According to rev-vdW-DF2, MoOF3(ads) on O-precovered Mo(110) with an O areal density of 10.7 × 10^14 cm⁻² (surface cell area 1.12 nm²) (remark: the layer rearranges into a higher form than its reference, and a lower one may exist; the layer has a lower arrangement that the search missed) has a minimum Mo-Mo bond length between adsorbate and surface of 2.52 angstrom, a d_min(F–Mo), adsorbate F to surface Mo of 2.17 angstrom, a d_min(O–Mo), adsorbate O to surface Mo of 2.05 angstrom, a longest molybdenum-fluorine bond length in the adsorbate of 2.13 angstrom and a molybdenum–oxygen bond length in the adsorbate of 2.04 angstrom.